DFT results

tetragonal LaPd₂P₂(0 0 1) surface (I4/mmm) by learned potential, on a structure that it relaxed and DFT didn't → adsorption energy of atomic carbon with the structure optimized and evaluated by a machine-learning potential 3.39 eV, CH₃ adsorption energy from relaxation with a machine-learned potential 1.04 eV, adsorption energy difference E_ads(C) − E_ads(CH₃) from MLIP relaxations 2.35 eV